Calculated properties

CrPt₅As (P4/mmm) by PET-OMat-S (machine-learned potential) => shear modulus (VRH average) 61.85 GPa, modulus of elasticity (Hill average) 166.3 GPa, elastic constant C11 244.6 GPa, elastic constant C12 155.1 GPa, elastic constant C13 142.1 GPa, elastic constant C33 238.1 GPa
Sc3Ti3FeBiSb (P-62c) by SevenNet-0 (machine-learned potential) => shear modulus (VRH average) 25.42 GPa, modulus of elasticity (Hill average) 67.96 GPa, maximum zone-centre vibrational frequency of the computational cell 336.7 1/cm, total-energy difference E − E(ordered P6̄) 2.746 meV per atom, polycrystalline Poisson's ratio ν (Hill average) 0.337, speed of sound (longitudinal, polycrystalline) 4.117 km/s
Ta2W3TiC6 (P4mm) by PET-OMat-S (machine-learned potential) => shear modulus (VRH average) 164.1 GPa, modulus of elasticity (Hill average) 420.9 GPa, elastic constant C11 539.5 GPa, elastic constant C12 264.9 GPa, elastic constant C13 187.2 GPa, elastic constant C33 548.8 GPa
BeHgZn₂S₃Se (Cm) by PET-OMat-S (machine-learned potential) => shear modulus (VRH average) 26.64 GPa, modulus of elasticity (Hill average) 69.85 GPa, polycrystalline Poisson's ratio ν (Hill average) 0.311, speed of sound (longitudinal, polycrystalline) 4.373 km/s, polycrystalline transverse sound velocity 2.289 km/s, Debye temperature derived from elastic moduli 276.1 K
KCaHgSb (P4̄3m), in the unit cell of KBaHgSb by DFT-PBEsol => shear modulus (VRH average) 11.38 GPa, modulus of elasticity (Hill average) 26.51 GPa, elastic constant C11 34.87 GPa, elastic constant C12 2.38 GPa, elastic constant C44 8.93 GPa
Cu₂HgGeSeS₂Te (Cm), in the unit cell of Cu₂HgSiSeS₂Te by PET-OMAD-S (machine-learned potential) => shear modulus (VRH average) 20.63 GPa, modulus of elasticity (Hill average) 56.37 GPa, polycrystalline Poisson's ratio ν (Hill average) 0.366, speed of sound (longitudinal, polycrystalline) 3.893 km/s, polycrystalline transverse sound velocity 1.788 km/s, Debye temperature derived from elastic moduli 215.4 K
KBe₄As₃ (P4/mmm) by PET-OMAD-S (machine-learned potential) => shear modulus (VRH average) 31.34 GPa, modulus of elasticity (Hill average) 77.08 GPa, elastic constant C11 132.2 GPa, elastic constant C12 14.03 GPa, elastic constant C13 22.86 GPa, elastic constant C33 63.44 GPa
CoNi₂Cu₃Sn₆ (P3m1) by MACE-MPA-0 (machine-learned potential) => shear modulus (VRH average) 35.17 GPa, modulus of elasticity (Hill average) 93.32 GPa, elastic constant C11 128.1 GPa, elastic constant C12 80.94 GPa, elastic constant C13 60.96 GPa, elastic constant C33 146.1 GPa